First-principles data

MACE-MPA-0 (machine-learned potential) predicts that titanium disilicide in P2₁/m, #11 has a highest zone-centre vibration of the computed cell of 394.6 cm⁻¹. DFT-PBEsol gives LuInSe₂ in R3̄m, #166 a lowest optical phonon at the zone centre (negative if imaginary) of 48.26 cm⁻¹. DFT-PBEsol gives ordered Mg₀.₄Cd₀.₂Hg₀.₄Te in R3m, #160 a hole mass (harmonic mean over directions) of 0.129 m_e. r²SCAN+SOC gives PdAuAgIn in I-4m2 (-1.2% biaxial strain in the (100) plane) a volume of 17.2 Å³/atom. PET-MAD-S 1.6+D3(BJ) (machine-learned potential) predicts that NaHgPS₄ in I4̄, #82 (remark: without LO-TO splitting) has a top optical phonon of 534 cm-1. HSE06+D3(BJ) gives 2H-vanadium diselenide a volume of 18.8 Å³/atom. DFT (LDA) gives Ca₃MgCu₂ in P4/mmm, #123 (+0.5% biaxial strain in the (100) plane) a density of states within about 0.2 eV of the Fermi level of 0.815 states/eV per atom, an energy relative to the unstrained cell of 0.237 meV/atom and a mean in-plane stress, positive in tension of 0.337 GPa. r²SCAN+SOC gives TaAuAl in P4/nmm, #129 a density of states within about 0.2 eV of the Fermi level of 0.444 states/eV per atom. HSEsol predicts that ordered GaTe₀.₅S₀.₅ in P3̄m1, #164 (+2.25% shear strain between [1-100] and [0001]) has a calculated smallest direct gap of 1.437 eV. HISS gives Mn₅Fe in P6̄2m, #189 (+1.12% shear strain between [11-20] and [1-100]) a calculated band gap of 0.00 eV. DFT-PBEsol predicts that antiperovskite Ni₃MgC has a density of states within about 0.4 eV of the Fermi level of 0.724 states/eV per atom and a highest zone-centre vibration of the computed cell of 702.8 cm⁻¹. PET-MAD-S 1.6 (machine-learned potential) predicts that Pd₃Zn in R3̄m, #166 has a volume of 14.4 Å³/atom. SevenNet-0 (machine-learned potential) gives CsAgI₂ in P4/nmm, #129 an energy of formation of -1.03 eV/atom. DFT-r2SCAN predicts that tricopper silicide in I4/mmm, #139 has a density of states within about 0.2 eV of the Fermi level of 0.216 states/eV per atom, a mean Fermi velocity of 9.473 10⁵ m/s, a Drude plasma energy (mean over directions) of 7.235 eV, a Drude plasma energy (in the basal plane) of 7.508 eV, a Drude plasma energy (along c) of 6.655 eV and a resistivity times mean free path, ρλ (mean over directions) of 9.257 10⁻¹⁶ Ω m². HISS gives CuCl3 in C2/m (-3.6% uniaxial strain along [001], other dimensions held) a net moment of 0.00 μB/atom. DFT-r2SCAN gives gallium(III) oxide in R3m, #160 an energy relative to the C2/m structure of 86.55 meV/atom.